crystal	system	theory	remark	result
addition channel of the gas-phase MoO2Cl2 + SiH2Cl2 reaction leading to MoO(SiH2ClO)Cl3	-	ωB97X-D3(BJ)	-	entropy of activation at 298 K and 1 bar (singlet pathway, from separated reactants) -179.8 J/(mol K); zero-point energy correction to the activation enthalpy from separated reactants (singlet pathway) 3.8 kJ mol⁻¹
gas-phase protolysis Rh(acac)(cod) + N2H4 → Rh(NH2NH)(cod) + Hacac	Hacac: acetylacetone (enol), acac: acetylacetonate, cod: 1,5-cyclooctadiene	ωB97X-D3(BJ)	-	entropy of activation at 298 K and 1 bar (singlet pathway, from separated reactants) -170.7 J/(mol K); zero-point energy correction to the activation enthalpy from separated reactants (singlet pathway) -6.4 kJ mol⁻¹
the gas-phase reaction Si(CH3)2(N(CH3)2)2 + SiH3NHSiH3 → Si(CH3)2(N(CH3)2)(N(SiH3)2) + HN(CH3)2	second reactant: a molecular model of an imide bridge; surface modeled: silicon nitride	ωB97X-D3(BJ)	-	entropy of activation at 298 K and 1 bar (singlet pathway, from separated reactants) -227.2 J/(mol K); zero-point energy correction to the activation enthalpy from separated reactants (singlet pathway) 16.6 kJ mol⁻¹
gas-phase insertion reaction of SiCl2 with WOF4 giving WO(SiCl2F)F3	-	ωB97X-D3(BJ)	-	entropy of activation at 298 K and 1 bar (singlet pathway, from separated reactants) -168.6 J/(mol K); zero-point energy correction to the activation enthalpy from separated reactants (singlet pathway) 2.3 kJ mol⁻¹
gas-phase abstraction Ni(tmeda)Cl2 + H → Ni(CH3N(CH2)CH2CH2N(CH3)CH3)Cl2 + H2	tmeda: tetramethylethylenediamine	ωB97X-D3(BJ)	spin-contaminated	ΔS‡ (298 K, 1 bar, doublet path, vs. separated reactants) -110.3 J/(mol K); ΔZPVE from the separated reactants to the doublet TS 5.4 kJ mol⁻¹
gas-phase oxidative addition Mo(CH2CHCH2)Cp(CO) + H2O → MoH(CH2CHCH2)Cp(OH)(CO)	-	ωB97X-D3(BJ)	-	entropy of activation at 298 K and 1 bar (singlet pathway, from separated reactants) -161.7 J/(mol K); zero-point energy correction to the activation enthalpy from separated reactants (singlet pathway) 0.0 kJ mol⁻¹
SiCl4 + CH3CH(CH3)OH → SiCl3OCH(CH3)2 + HCl (gas-phase protonolysis)	-	ωB97X-D3(BJ)	-	entropy of activation at 298 K and 1 bar (singlet pathway, from separated reactants) -173.7 J/(mol K); zero-point energy correction to the activation enthalpy from separated reactants (singlet pathway) -2.4 kJ mol⁻¹
gas-phase abstraction Pt(CH3)3Cp + H → Pt(CH2)(CH3)2Cp + H2	-	ωB97X-D3(BJ)	-	ΔS‡ (298 K, 1 bar, doublet path, vs. separated reactants) -106.3 J/(mol K); ΔZPVE from the separated reactants to the doublet TS -5.3 kJ mol⁻¹
abstraction reaction GaF3 + SiH3 → GaF2 + SiH3F in the gas phase	-	ωB97X-D3(BJ)	-	ΔS‡ (298 K, 1 bar, doublet path, vs. separated reactants) -140.1 J/(mol K); ΔZPVE from the separated reactants to the doublet TS 8.3 kJ mol⁻¹
gas-phase protolysis MoCp(CO)2(NO) + CH3OH → Mo(CH3O)(CO)2(NO) + CpH	-	ωB97X-D3(BJ)	-	entropy of activation at 298 K and 1 bar (singlet pathway, from separated reactants) -163.7 J/(mol K); zero-point energy correction to the activation enthalpy from separated reactants (singlet pathway) -11.5 kJ mol⁻¹
the gas-phase addition MoO2F2 + H2 → MoH(O)(OH)F2	-	ωB97X-D3(BJ)	-	entropy of activation at 298 K and 1 bar (singlet pathway, from separated reactants) -112.1 J/(mol K); zero-point energy correction to the activation enthalpy from separated reactants (singlet pathway) 11.1 kJ mol⁻¹
the gas-phase protolysis RhCl3 + N2H4 → Rh(NH2NH)Cl2 + HCl	-	ωB97X-D3(BJ)	a ground state's spin is unsure	entropy of activation at 298 K and 1 bar (singlet pathway, from separated reactants) -180.7 J/(mol K); zero-point energy correction to the activation enthalpy from separated reactants (singlet pathway) -4.4 kJ mol⁻¹
gas-phase reaction SiCl3(CH2CH2CH3) + Si(OH)(CH3)(OSiH3)2 → Si(CH3)(OSiH3)2(OSiCl2(CH2CH2CH3)) + HCl	second reactant: a molecular model of a silanol beside a methyl; surface modeled: a low-k organosilicate	ωB97X-D3(BJ)	-	entropy of activation at 298 K and 1 bar (singlet pathway, from separated reactants) -231.6 J/(mol K); zero-point energy correction to the activation enthalpy from separated reactants (singlet pathway) 3.8 kJ mol⁻¹
gas-phase reaction Al(CH3)3 + Si(OCH3)(OSiH3)3 → Al(CH3O)(CH3)2 + Si(CH3)(OSiH3)3	second reactant: a molecular model of a methoxy group; surface modeled: silica	ωB97X-D3(BJ)	-	entropy of activation at 298 K and 1 bar (singlet pathway, from separated reactants) -241.8 J/(mol K); zero-point energy correction to the activation enthalpy from separated reactants (singlet pathway) 12.8 kJ mol⁻¹
gas-phase silylation Ta((CH3)3CN)(N(CH3)2)3 + SiH4 → Ta((CH3)3CN)(N(CH3)2)2(SiH3) + HN(CH3)2	-	ωB97X-D3(BJ)	-	entropy of activation at 298 K and 1 bar (singlet pathway, from separated reactants) -127.8 J/(mol K); zero-point energy correction to the activation enthalpy from separated reactants (singlet pathway) -0.6 kJ mol⁻¹
the gas-phase reaction Mo(cyclo[CH2CHCHCHCHCHCH])(CO)2 + SiF(OH)(OSiH3)2 → MoH(cyclo[CH2CHCHCHCHCHCH])(OSiF(OSiH3)2)(CO)2	second reactant: a molecular model of a silanol beside a fluoride; surface modeled: silica	ωB97X-D3(BJ)	-	entropy of activation at 298 K and 1 bar (singlet pathway, from separated reactants) -224.3 J/(mol K); zero-point energy correction to the activation enthalpy from separated reactants (singlet pathway) -5.5 kJ mol⁻¹